First-principles data

Formula; System; Functional; Remark; Transition-state energy relative to the separately adsorbed reactants [eV]
surface reaction MoOCl4(ads) + SiI3(ads) → MoOCl3(ads) + SiClI3(ads) on Si-terminated tetragonal MoSi2(112); -; r2SCAN+rVV10//rev-vdW-DF2; "the same calculation in rev-vdW-DF2 missed its lab check; the surface itself rearranges; a much lower path may exist"; 1.85
reaction dmpd* + O* → CH3C(CH)CHC(CH2)CH3* + OH* on Ru(10-15); dmpd: 2,4-dimethylpentadienyl; optB88-vdW//rev-vdW-DF2; the same calculation in rev-vdW-DF2 missed its lab check; 1.93
reaction Al(CH3CH(CH2)CH3)3F* + TiF3* → Al(CH3CH(CH2)CH3)2F* + Ti(CH3CH(CH2)CH3)F3* on Al-terminated γ-TiAl(110); -; RPBE//rev-vdW-DF2; may include the slab's own magnetism; 0.55
the reaction hfac* + H2O* → Hhfac* + OH* on Rh(211); Hhfac: hexafluoroacetylacetone (enol), hfac: hexafluoroacetylacetonate; r2SCAN+rVV10//rev-vdW-DF2; "the same calculation in rev-vdW-DF2 missed its lab check; the slab's lower magnetic state isn't used"; 0.42
the reaction MoHO2F* + H* → MoO2F* + H2* on Mo(110); -; optB88-vdW//rev-vdW-DF2; "the same calculation in rev-vdW-DF2 missed its lab check; only an estimate, as no saddle converged"; 1.58
surface reaction NiCl2(ads) + Al(ads) → AlCl(ads) + NiCl(ads) on Al/Ni-terminated NiAl(110); -; RPBE//rev-vdW-DF2; a lower minimum lies just before the saddle; 0.12
surface reaction MoF6* + Si* → MoF5* + SiF* on the Si-terminated Mo5Si3(110) surface; -; r2SCAN+rVV10//rev-vdW-DF2; "the same calculation in rev-vdW-DF2 missed its lab check; the saddle is only one stage's, and another may be higher; DFT didn't follow the whole path"; 0.99
elementary step *Al(CH3) + *H → *Al + *CH4 over Cu(111); -; r2SCAN+rVV10//rev-vdW-DF2; the same calculation in rev-vdW-DF2 missed its lab check; 1.96